Q: What does r2SCAN+rVV10 give for EuIBr (Pnma)?
A: The mean phonon frequency (Eu) is 72 cm-1, the mean phonon frequency (I) is 75 cm-1 and the mean phonon frequency (Br) is 109 cm-1.

Task: estimate the r2SCAN+rVV10 result for ScPSe2S2 (P-1).
Answer: mean phonon frequency (Sc) 198 cm-1, mean phonon frequency (P) 390 cm-1, mean phonon frequency (Se) 140 cm-1 and mean phonon frequency (S) 252 cm-1

Q: What does DFT-r2SCAN give for Ba3WO6 (No. 2)?
A: The mean phonon frequency (Ba) is 101 cm-1, the mean phonon frequency (W) is 181 cm-1 and the mean phonon frequency (O) is 372 cm-1.

Q: What does DFT-r2SCAN give for Al2SnO4F2 (No. 62)?
A: The mean phonon frequency (Al) is 426 cm-1, the mean phonon frequency (Sn) is 212 cm-1, the mean phonon frequency (O) is 519 cm-1 and the mean phonon frequency (F) is 316 cm-1.

Q: What does DFT-r2SCAN give for ordered Cs0.5Li0.5F (No. 15)?
A: The mean phonon frequency (Cs) is 66 cm-1, the mean phonon frequency (Li) is 461 cm-1 and the mean phonon frequency (F) is 210 cm-1.

Q: What does r2SCAN+rVV10 give for Ag2SnTeSe2 (Cmc21)?
A: The mean phonon frequency (Ag) is 73 cm-1, the mean phonon frequency (Sn) is 131 cm-1, the mean phonon frequency (Te) is 104 cm-1 and the mean phonon frequency (Se) is 142 cm-1.

Q: What does DFT-r2SCAN give for pyrochlore iridate Y2Ir2O7?
A: The mean phonon frequency is 358 cm-1, the Debye temperature of the mean phonon frequency is 686 K, the widest phonon gap is 28 cm-1, the zero point energy is 66.5 meV/atom and the isochoric specific heat at 298 K is 0.311 J/(g K).

Q: What does DFT-r2SCAN give for Bi3Al5S12 (No. 230)?
A: The mean phonon frequency (Bi) is 59 cm-1, the mean phonon frequency (Al) is 300 cm-1 and the mean phonon frequency (S) is 242 cm-1.

Task: estimate the DFT-r2SCAN result for melilite-type Sm2Be2GeO7.
Answer: mean phonon frequency (Sm) 141 cm-1, mean phonon frequency (Be) 676 cm-1, mean phonon frequency (Ge) 312 cm-1 and mean phonon frequency (O) 473 cm-1

Task: estimate the DFT-r2SCAN result for V3Sb2 (No. 12).
Answer: mean phonon frequency (V) 208 cm-1 and mean phonon frequency (Sb) 131 cm-1

Q: What does DFT-r2SCAN give for Na2SO4-V?
A: The mean phonon frequency (Na) is 186 cm-1, the mean phonon frequency (S) is 683 cm-1 and the mean phonon frequency (O) is 498 cm-1.

Q: What does DFT-r2SCAN give for HfP2S6 (P42/m)?
A: The mean phonon frequency (Hf) is 105 cm-1, the mean phonon frequency (P) is 413 cm-1 and the mean phonon frequency (S) is 250 cm-1.

Task: estimate the DFT-r2SCAN result for CuCo3Sn2S8 (No. 44).
Answer: mean phonon frequency 233 cm-1, Debye temperature of the mean phonon frequency 446 K, widest phonon gap 0 cm-1, zero point energy 43.3 meV/atom and isochoric specific heat at 298 K 0.423 J/(g K)

Task: estimate the DFT-r2SCAN result for Sr2Ir(OH)8 (No. 14).
Answer: mean phonon frequency (Sr) 131 cm-1, mean phonon frequency (Ir) 178 cm-1, mean phonon frequency (O) 403 cm-1 and mean phonon frequency (H) 1673 cm-1

Q: What does DFT-r2SCAN give for La6MoO12 (No. 148)?
A: The mean phonon frequency (La) is 138 cm-1, the mean phonon frequency (Mo) is 239 cm-1 and the mean phonon frequency (O) is 361 cm-1.

Q: What does DFT-r2SCAN give for Co5Ge (Cmmm)?
A: The mean phonon frequency (Co) is 197 cm-1 and the mean phonon frequency (Ge) is 172 cm-1.

Task: estimate the DFT-r2SCAN result for Hf5Te4 (I4/m).
Answer: mean phonon frequency (Hf) 112 cm-1 and mean phonon frequency (Te) 130 cm-1

Q: What does r2SCAN+U give for MnNbF6 (No. 2)?
A: The mean phonon frequency (Mn) is 197 cm-1, the mean phonon frequency (Nb) is 249 cm-1 and the mean phonon frequency (F) is 263 cm-1.

Task: estimate the DFT-r2SCAN result for Zr2TlC (No. 194).
Answer: mean phonon frequency (Zr) 193 cm-1, mean phonon frequency (Tl) 77 cm-1 and mean phonon frequency (C) 530 cm-1

Task: estimate the DFT-r2SCAN result for ThOs2Si2 (No. 139).
Answer: mean phonon frequency (Th) 86 cm-1, mean phonon frequency (Os) 143 cm-1 and mean phonon frequency (Si) 358 cm-1

Task: estimate the DFT-r2SCAN result for SrCu(TeO3)2 (C2/c).
Answer: mean phonon frequency (Sr) 118 cm-1, mean phonon frequency (Cu) 210 cm-1, mean phonon frequency (Te) 179 cm-1 and mean phonon frequency (O) 409 cm-1

Q: What does DFT-r2SCAN give for delta-Lu6UO12?
A: The mean phonon frequency (Lu) is 136 cm-1, the mean phonon frequency (U) is 175 cm-1 and the mean phonon frequency (O) is 415 cm-1.

Q: What does DFT-r2SCAN give for Na3Al(HPO4)(PO4)(OH) (C2/m)?
A: The mean phonon frequency (Na) is 195 cm-1, the mean phonon frequency (Al) is 414 cm-1, the mean phonon frequency (H) is 1654 cm-1, the mean phonon frequency (P) is 649 cm-1 and the mean phonon frequency (O) is 511 cm-1.

Q: What does r2SCAN+rVV10 give for Al2Si4O10(O2) (No. 2)?
A: The mean phonon frequency (Al) is 452 cm-1, the mean phonon frequency (Si) is 606 cm-1 and the mean phonon frequency (O) is 539 cm-1.